DFT results

LiNiGe in Pnma
functional: r²SCAN
density: 5.44 g/cm³
cohesive energy: 3.74 eV/atom
states at Fermi level: 0.32 per eV per atom

NaB2F7 in Pc
functional: r²SCAN
density: 2.12 g/cm³
cohesive energy: 5.06 eV/atom

Fe$_{2}$NiSiO$_{6}$ in R3
functional: r²SCAN+U
density: 5.22 g/cm³
energy above competing phases: 117 meV/atom

Lu$_{2}$CI in P6$_{3}$/mmc
functional: r²SCAN
density: 9.76 g/cm³
cohesive energy: 5.26 eV/atom
states at Fermi level: 0.52 per eV per atom

ZnPdYSi$_{2}$ in I$\bar{4}$m2
functional: r²SCAN
density: 6.26 g/cm³
cohesive energy: 4.58 eV/atom
states at Fermi level: 0.191 per eV per atom

CoCa in P6$_{3}$/mmc
functional: r²SCAN
density: 3.60 g/cm³
cohesive energy: 3.10 eV/atom
states at Fermi level: 1.078 per eV per atom

Ba2VH6 in Fm-3m
functional: r²SCAN
density: 4.14 g/cm³
energy above competing phases: -69 meV/atom
cohesive energy: 3.12 eV/atom

Al$_{4}$LaCsSi$_{4}$ in P$\bar{3}$m1
functional: r²SCAN
density: 3.36 g/cm³
energy above competing phases: 17 meV/atom
cohesive energy: 4.01 eV/atom
states at Fermi level: 0.31 per eV per atom

NiVP in P4/nmm
functional: r²SCAN
density: 6.72 g/cm³
energy above competing phases: 59 meV/atom
cohesive energy: 4.99 eV/atom
states at Fermi level: 0.45 per eV per atom

Mg$_{2}$SiO$_{4}$ in Fddd
functional: r²SCAN+U
density: 3.21 g/cm³
experiment: Mg2SiO4 (olivine, Pnma): density = 3.22 g/cm³

Zr5Ru6As6 in Im-3m
functional: PBE
density: 8.83 g/cm³
energy above competing phases: 115 meV/atom
cohesive energy: 5.94 eV/atom
states at Fermi level: 1.10 per eV per atom

MnV2O4 in Fd-3m
functional: r²SCAN
density: 4.85 g/cm³
cohesive energy: 5.89 eV/atom
experiment: density = 4.76 g/cm³ (cubic spinel, pycnometry)

AlNi$_{4}$As$_{2}$ in P4$_{2}$/mnm
functional: r²SCAN
density: 7.36 g/cm³
cohesive energy: 4.09 eV/atom
states at Fermi level: 0.48 per eV per atom

Ba$_{3}$P$_{14}$ in P$\bar{1}$
functional: r²SCAN+rVV10
density: 3.19 g/cm³
cohesive energy: 3.87 eV/atom

O3-type CrNaS$_{2}$
functional: r²SCAN+rVV10
density: 3.28 g/cm³
energy above competing phases: -110 meV/atom
cohesive energy: 4.04 eV/atom
experiment: density = 3.3 g/cm³ (caswellsilverite, calculated from cell, X-ray)

V$_{5}$Si$_{2}$O$_{13}$ in P1
functional: r²SCAN+U
density: 4.09 g/cm³